| crystal | space group | case | theory | computed Eg [eV] |
|---|---|---|---|---|
| Ag₃PdSc₄ | P4/mmm | (1 1 0) facet, thickness t = 4.7 Å | hybrid DFT (HSE06) | 0.0 |